With PBEsol+U, we obtain for MgCd₂ZnTe₂Se₂ (space group P1, No. 1) an orientationally averaged effective hole mass (harmonic average) of 0.238 m_e.
With DFT-PBEsol, we obtain for Cs₂SnBr₃Cl₃ (space group Fmm2, No. 42) (remark: doubtful) an orientationally averaged effective hole mass (harmonic average) of 1.049 m_e.
With mBJ, we obtain for AlGa₃B₄N₄As₄ (space group P6̄m2, No. 187) an orientationally averaged effective hole mass (harmonic average) of 0.221 m_e.
Calculations on WAsBr (space group P6₃mc, No. 186) with DFT (LDA) yield an orientationally averaged effective hole mass (harmonic average) of 1.194 m_e.
Calculations on Mg₃ZnO₄ (space group Cmmm, No. 65) with mBJ (remark: doubtful) yield an orientationally averaged effective hole mass (harmonic average) of 1.637 m_e.
Calculations on MgTiSnO₅ (space group Cmc2₁, No. 36) with DFT-PBEsol (remark: doubtful) yield an orientationally averaged effective hole mass (harmonic average) of 1.681 m_e.
With DFT-r2SCAN, we obtain for Sc₂AlIn₃N₆ (space group Cm, No. 8) (remark: doubtful) an orientationally averaged effective hole mass (harmonic average) of 1.007 m_e.
Calculations on an atomically thin sheet of WMoS₂Te₂ with DFT-PBEsol yield an orientationally averaged effective hole mass (harmonic average) of 3.888 m_e.
With PBE+D3(BJ), we obtain for MoSeTe (space group P3̄m1, No. 164) an orientationally averaged effective hole mass (harmonic average) of 1.093 m_e.
Calculations on CdHg3Br8 (space group Pmm2) with PBE+D3(BJ) yield an orientationally averaged effective hole mass (harmonic average) of 0.662 m_e.
Calculations on InAl₂P₂As (space group Imm2, No. 44) with DFT-PBEsol yield an orientationally averaged effective hole mass (harmonic average) of 0.250 m_e and an ω_max(Γ) of the simulation cell of 415.2 cm-1.
Calculations on an atomically thin sheet of 3R-molybdenum diselenide (space group R3m, No. 160) (2-layer-thick film) with DFT-r2SCAN yield an orientationally averaged effective hole mass (harmonic average) of 1.217 m_e.
With DFT (LDA), we obtain for an atomically thin sheet of Sb₄S₃Se₃ (space group Pmn2₁, No. 31) (1 ML) an orientationally averaged effective hole mass (harmonic average) of 0.363 m_e.
With mBJ, we obtain for Sn₃ZnO₄ (space group Pmm2, No. 25) an orientationally averaged effective hole mass (harmonic average) of 0.785 m_e.
Calculations on Zn2Cd6S3Se5 (space group Cm) with DFT (LDA) yield an orientationally averaged effective hole mass (harmonic average) of 0.284 m_e.
With DFT (LDA), we obtain for spinel magnesium indium oxide (space group Fd3̄m, No. 227) an orientationally averaged effective hole mass (harmonic average) of 1.520 m_e, an isotropic shear modulus μ (Hill approximation) of 62.51 GPa, a Hill-averaged Young's modulus of 164.9 GPa, a C11 of 215.6 GPa, a C12 of 120.4 GPa and a C44 of 74.98 GPa.
Calculations on BaSrSnTiO6 (space group F-43m) with mBJ (remark: doubtful) yield an orientationally averaged effective hole mass (harmonic average) of 1.378 m_e.
Calculations on an atomically thin sheet of MoW₃S₈ (space group R3m, No. 160) (1 ML) with r2SCAN+D3(BJ) (remark: doubtful) yield an orientationally averaged effective hole mass (harmonic average) of 0.430 m_e.
Calculations on La₂B₄O₈BrCl (space group P1, No. 1) with DFT-r2SCAN (remark: doubtful) yield an orientationally averaged effective hole mass (harmonic average) of 2.025 m_e.
Calculations on In₂GaSe₃ (space group P1, No. 1) with r2SCAN+D3(BJ) yield an orientationally averaged effective hole mass (harmonic average) of 0.255 m_e.
With DFT-PBEsol, we obtain for Li₂SrNb₂O₇ (space group Cmcm, No. 63) (remark: doubtful) an orientationally averaged effective hole mass (harmonic average) of 2.428 m_e.
Calculations on rubidium cadmium chloride (space group Pm3̄m, No. 221) with RPBE (remark: doubtful) yield an orientationally averaged effective hole mass (harmonic average) of 0.655 m_e.
With DFT-PBE, we obtain for YSc₂Al₂N₅ (space group Immm, No. 71) an orientationally averaged effective hole mass (harmonic average) of 0.397 m_e.
Calculations on Sc₂InN₃ (space group Immm, No. 71) with DFT-r2SCAN (remark: doubtful) yield an orientationally averaged effective hole mass (harmonic average) of 0.594 m_e.